Simulation summary

Task: estimate the PBEsol result for Ti2Pt2NiCuZn2 (space group P-4m2).
Answer: unit-cell edge length a 4.237 Å and lattice constant c 6.111 Å

Q: What does WC give for hexagonal Y3Ni2Ag3 (space group P-62m, no. 189)?
A: The DOS within ~0.4 eV of E_F is 0.642 states/eV per atom.

Task: estimate the WC result for the (100) surface of monoclinic Au2Ag3Zn6 (space group C2/m, no. 12) (12.5 Å thick).
Answer: DOS within ~0.2 eV of E_F 0.281 states/eV per atom

Task: estimate the MACE-MPA-0 (machine-learned potential) result for a neutral iridium-on-cobalt antisite defect (Ir_Co) (site 1 of 3) in monoclinic Mo2Ir3Co3 (space group Pm, no. 6) (32-site supercell, all Δμ = 0 relative to the elemental phases).
Answer: formation enthalpy -0.4 eV

Task: estimate the PBEsol result for a (10-11) surface slab of Ba4Au3 (thickness ~9 Å, La replacing the outermost Ba atoms).
Answer: DOS within ~0.2 eV of E_F 0.955 states/eV per atom

Task: estimate the PBEsol result for the (110) surface of monoclinic Ti2GeO6 (space group C2/c, no. 15) (7.7 Å thick).
Answer: VBM depth below vacuum 8.0 eV

Q: What does HSE06 give for the (010) surface of monoclinic InBNP (space group Cm, no. 8) (7.5 Å thick)?
A: The CBM depth below vacuum is 3.7 eV.

Task: estimate the HSE06 result for a neutral carbon-site vacancy (V_C) (next to 6 Nb) in trigonal TiNbCSn (space group P-3m1, no. 164) (periodic cell with 32 atoms).
Answer: DOS within ~0.4 eV of E_F 0.375 states/eV per atom

Task: estimate the r²SCAN result for Sc substituting for Ti in Heusler TiCo2Al (space group Fm-3m) (1 in 8).
Answer: substitution energy E_sub 0.7 eV

Q: What does MACE-MPA-0 (machine-learned potential) give for orthorhombic Zr6Sc2Si (space group Immm, no. 71)?
A: The compression modulus is 81 GPa.

Task: estimate the HSE06 result for a (110) surface slab of SrLaAgIn (thickness ~8 Å, Ga replacing the outermost In atoms).
Answer: theoretical band gap 0.0 eV

Task: estimate the HSE06 result for orthorhombic BaCu2Si (space group Pmmn, no. 59) (remark: doubtful: it includes the strain energy of another functional's geometry).
Answer: formation energy -0.3 eV/atom

Task: estimate the PBEsol result for the (11-20) surface of rhombohedral Ir2CoPt (space group R3m, no. 160) (5.4 Å thick).
Answer: surface formation energy 2.9 J m-2

Q: What does PBEsol give for the (010) surface of Y2PdAuAl4 (space group Amm2) (6.5 Å film)?
A: The DOS within ~0.2 eV of E_F is 0.739 states/eV per atom.

Q: What does HSE06 give for yttrium replacing molybdenum (Y_Mo) in D019 MoIr3 (site fraction 1/6)?
A: The DOS within ~0.4 eV of E_F is 0.417 states/eV per atom.

Task: estimate the sX-LDA result for the (100) surface of tetragonal Na2CdSnS4 (space group I-4, no. 82) (6.4 Å thick).
Answer: CBM depth below vacuum 4.0 eV

Task: estimate the HSE06 result for a neutral titanium-on-tin antisite defect (Ti_Sn) in tetragonal Ti2NbSn (space group P4/mmm, no. 123) (32-site supercell, all Δμ = 0 relative to the elemental phases) (remark: doubtful: it includes the strain energy of another functional's geometry).
Answer: formation enthalpy 1.9 eV

Task: estimate the PBE0-1/3 result for aluminum replacing boron (Al_B) (site 4 of 5) in monoclinic In2B5N7 (space group Cm, no. 8) (site fraction 1/15).
Answer: theoretical maximum gap around the Fermi energy 3.179 eV and theoretical energy separation between the highest filled and lowest empty states 3.179 eV

Q: What does LDA give for a sheet of Zr2VTe6 (space group C2/m) (1 layer)?
A: The work function Φ is 5.3 eV.

Q: What does r²SCAN give for the (110) surface of TaPt3Ni (space group C2/c) (8.5 Å film)?
A: The surface formation energy is 2.4 J m-2.

Task: estimate the HSE06 result for the (100) surface of K2AgVSe4 (space group Fddd) (7.3 Å film).
Answer: net spin moment 0.1 Bohr magnetons per atom

Task: estimate the r²SCAN result for the (110) surface of monoclinic Sc6S5 (space group C2/m, no. 12) (15.5 Å thick).
Answer: average nearest-neighbor distance 2.511 Å, separation of the film's two opposite outermost atomic planes 14.33 Å and closest atom–atom distance 2.421 Å

Task: estimate the r²SCAN result for the (11-20) surface of rhombohedral TiCo2Al2 (space group R3m, no. 160) (6.9 Å thick) (remark: doubtful).
Answer: work function Φ 3.8 eV

Q: What does PBEsol give for orthorhombic SrAg2GaSn (space group Imm2, no. 44)?
A: The Θ_D (elastic) is 212.7 K.